Computed values

Task: estimate the HSE06@PBE result for B2TaNbO8 in I-4m2.
Answer: computed bandgap energy 5.0 eV

Task: estimate the DFT (r2SCAN) result for the (100) surface of YNbO4 in P21 (5.1 Å film) (remark: doubtful).
Answer: EA 3.8 eV